Computed values

the cleavage of the Si–Ge bond by aqueous OH⁻ in the Si(OH)2F-GeH3 cluster model of SiGe (3 extra explicit H2O, [etchant] = 1 M, associative pathway) was studied in PBE0-D3(BJ)/SMD//B3LYP-D4 (remark: this method missed its lab check), where its G(product complex) − G(separated reactants) at 25 °C equals -103.7 kJ/mol.

P21/c HfO2 with 3.12% of the cations replaced by Ba and 6.25% by Ta (unstressed, disorder represented by a single Hf29Ta2BaO64 quasirandom cell) was studied in DFT (r2SCAN) (remark: not checked against measurements), where its average high-frequency dielectric constant ε_∞ equals 4.62.

Within r2SCAN+rVV10, a short-circuited Au(001)/PbZr0.5Ti0.5O3(001)/Au(001) capacitor with a tetragonal P4mm film (17 cation planes thick, ending in (Zr,Ti)O2, ordered alloy, fcc Au strained to fit the film, abrupt single-domain model, planes counted from the interface that the polarization points away from) (remark: not checked against measurements) is found to have a polar cation–anion off-centring along the film normal in cation layer 13 of 0.32 Å, a polar cation–anion off-centring along the film normal in cation layer 14 of 0.41 Å, a polar cation–anion off-centring along the film normal in cation layer 15 of 0.32 Å, a polar cation–anion off-centring along the film normal in cation layer 16 of 0.35 Å and a polar cation–anion off-centring along the film normal in cation layer 17 of 0.41 Å.

An O atom (bonded to 3 In and 1 Zn at 1.94 to 2.44 Å) in amorphous indium gallium zinc oxide with an atomic ratio of In:Ga:Zn = 2:1:3 (sample 7, generated by quenching, no defect introduced) was studied in DFT (r2SCAN) (remark: such values missed their lab check; a learned potential made the glass), where its ¹⁷O NMR quadrupolar coupling parameter C_Q equals 4.22 MHz and its EFG asymmetry parameter η equals 0.41.

Vanadium (V, which isn't a vacancy) on Si's site next to a vacancy of C in 4H-SiC in P63mc (4H polytype, charge +1, spin 1, on the hexagonal site of C and the hexagonal site of Si, about C3v symmetry) was studied in hybrid DFT (HSE06), where its total carbon spin population equals 0.04 electrons, its total silicon spin population equals 0.20 electrons and its total vanadium spin population equals 1.76 electrons.

A N–vacancy defect pair (N_O–V_O) in monoclinic hafnium dioxide in P21/c (at O sites with 3 Hf neighbors (average 2.08 Å) and 3 Hf neighbors (average 2.08 Å), spin moment 1 μB in the +2 charge state and 0 μB in the +1 charge state, with the +1 charge state in a metastable structure) was studied in hybrid DFT (HSE06) (remark: one charge is never the lowest (negative U); the host also self-traps holes; such energies were too low in their lab check), where its vertical PL energy, valence band hole captured by the defect at q = +1 equals 0.67 eV and its E_opt (vertical), hole photoionization to the valence band from charge +2 equals 3.07 eV.

Within G0W0@ωB97X-D3(BJ)//ωB97X-D3(BJ), gaseous OsS (name: osmium monosulfide) (remark: not checked against measurements) is found to have an ionisation energy of occupied level 1, counted from the highest, degenerate levels grouped of 8.0 eV, an ionisation energy of occupied level 2, counted from the highest, degenerate levels grouped of 8.7 eV, an ionisation energy of occupied level 3, counted from the highest, degenerate levels grouped of 9.9 eV, an ionisation energy of occupied level 4, counted from the highest, degenerate levels grouped of 10.2 eV, an ionisation energy of occupied level 5, counted from the highest, degenerate levels grouped of 11.2 eV and an ionisation energy of occupied level 6, counted from the highest, degenerate levels grouped of 11.7 eV.

antipolar orthorhombic (Pbca) Hf0.5Zr0.5O2 with Ba on 6.25% of the cation sites and Nb on 12.5% of the cation sites (stress-free, one quasi-random Hf13Zr13Nb4Ba2O64 cell) was studied in r2SCAN+rVV10 (remark: not checked against measurements), where its minimum pseudocubic lattice parameter equals 5.042 Å, its length of the middle pseudocubic axis equals 5.100 Å and its longest cell edge in the pseudocubic setting equals 5.274 Å.

the reaction AlH3(N(CH3)3)* → AlH2(N(CH3)3)* + H* on Al-terminated θ-CuAl2(001) precovered with 6.2 I per nm² (1.46 nm² cell) was studied in rev-vdW-DF2 (remark: this method missed its lab check on clean surfaces' barriers; any barrier to entering the layer is left out), where its transition-state energy referenced to the vapour-phase reactant equals -0.45 eV.

A suspended (11-20)-oriented film, 1.13 nm in thickness, of molybdenum monophosphide in P-6m2 (slab of 7 atomic layers, ordered H adlayer (5.6 atoms/nm²) on the top surface, 300 K, transport along [0001]) was studied in DFT (r2SCAN) (remark: not checked against measurements; magnetic here, unlike the bulk, perhaps spuriously; functionals differ widely on its moments), where its G_ball/W (ΔE_F = -0.2 eV) equals 7.17 G₀/nm, its G_ball/W (ΔE_F = -0.1 eV) equals 6.74 G₀/nm, its G_ball/W (ΔE_F = +0.1 eV) equals 6.62 G₀/nm and its G_ball/W (ΔE_F = +0.2 eV) equals 7.44 G₀/nm.

Mn-substituted 4H-SiC (P63mc, 6.25% of C atoms replaced, dopant density 3.0×10²¹ cm⁻³) (periodic array of neutral dopants, hexagonal site beside 4 Si, at the undoped r2SCAN lattice, site symmetry m, no SOC) was studied in LAK on r2SCAN geometries (remark: not checked against measurements; another form is close in energy, and other methods may prefer it), where its calculated mean energy of the minority-spin Mn d level in the gap (above the valence band edge) equals 1.17 eV, its calculated bottom of the minority-spin Mn d level in the gap (above the valence band edge) equals -0.20 eV, its calculated top of the minority-spin Mn d level in the gap (above the valence band edge) equals 2.09 eV, its filling of the minority-spin Mn d level in the gap equals 100 % and its share on Mn of the minority-spin Mn d level in the gap equals 63 %.

V_O with added N near the a-HfO2/a-In3GaZn2O8 interface (within non-crystalline In3GaZn2O8, 6.4 Å from interface no. 1) was studied in DFT (r2SCAN) (remark: one site in one model; the glass itself may hold the carrier; the defect moves or rebonds away from this site; includes a wider rearrangement of the stack; its depth differs with its charge; the same calculation in HSE06 missed its lab check), where its Fermi level above the amorphous In3GaZn2O8 VBM at which charge states +5 and +4 have equal formation energy equals 0.27 eV and its Fermi level above the amorphous In3GaZn2O8 VBM at which charge states +4 and +2 have equal formation energy equals 0.41 eV.

The etch step (*O)2SiF2 + H2O(g) → (*O)SiF2(OH) + *OH (H2O breaking the Si-O back bond; once the site has reacted with 2 HF) on bare α-quartz SiO2(0001), closed by siloxane bridges (A = 1.44 nm² per surface cell) was studied in HSE06-D3(BJ)//r2SCAN+rVV10 (remark: r2SCAN+rVV10 missed its lab check on barriers), where its intrinsic barrier from the adsorbed state equals 1.03 eV, its E_TS relative to the separated reactants equals 0.76 eV and its reverse barrier equals 0.85 eV.

An As-on-O substitution in monoclinic zirconium oxide (oxygen site having 3 zirconium neighbours, mean distance 2.09 Å, excess of spin-up over spin-down worth 0 μB at charge +1 and 1 μB at charge 0, charge +1 relaxed to a metastable form) was studied in HISS (remark: it has rearranged away from the named sites; one charge is never the lowest (negative U); this method missed its lab check), where its (+1/0) defect level above the top of the valence band equals 4.33 eV and its (+1/0) defect level below the bottom of the conduction band equals 1.81 eV.

Within DD-RSH-CAM, a Nb-on-Y substitution in rhombohedral yttrium oxide fluoride is found to have a spectral width of the emission at room temperature (h⁺ capture, initial q = +1) of 0.85 eV.

Within r2SCAN-D4//ωB97X-D3(BJ), the pre-reactive complex in the gas-phase reaction of PtF6 with HN(CH3)2 forming Pt(N(CH3)2)F5 and HF (triplet electronic state) (remark: not checked against measurements; strong spin-orbit coupling is left out) is found to have an enthalpy relative to the separated reactants at 298 K of -227.8 kJ/mol.